First-principles data

crystal & symmetry & system & method & result & experiment \\
\hline
α-cristobalite silica & - & (100) slab, 7.6 Å film & DFT-PBEsol & valence band maximum below the vacuum level 8.04 eV & SiO2 (amorphous): ionisation energy 9.4 eV \\
As$_{2}$PPd$_{4}$SbSr$_{2}$ & #99 & neutral arsenic-on-palladium antisite defect (AsPd) (next to 2 As and 2 P), 30-atom cell & DFT-PBE & electronic DOS in a window of about ±0.4 eV centered on the Fermi energy 0.423 states/eV per atom & - \\
HfNbSeSTe2 & - & Bi substituting for Se in a sheet, 1 in 6 & DFT-PBEsol & vacuum work function 4.67 eV & - \\
SrBiO2Br & Cmcm & - & DFT-PBE & E$_{f}$ -1.98 eV/atom & - \\
silicon-II & - & neutral single vacancy (VSi), 32-atom cell & PBE+D3(BJ) & electronic DOS in a window of about ±0.4 eV centered on the Fermi energy 0.362 states/eV per atom & - \\
MnN$_{2}$Na$_{2}$ & #164 & (11$\bar{2}$0) slab, 4.5 Å film & DFT-PBEsol & mean NN distance 1.984 Å; slab thickness between the outermost nuclei 4.598 Å; minimum interatomic distance 1.665 Å & - \\
Al$_{8}$Mo$_{3}$ & #12 & neutral molybdenum vacancy (VMo) (11-fold site), 33-atom cell, Al-rich & MACE-MPA-0 (machine-learned potential) & E$_{form}$ 0.54 eV & - \\
ordered Hf$_{0.5}$Ti$_{0.5}$N & #10 & - & PET-OMat-S (machine-learned potential) & incompressibility 253 GPa & - \\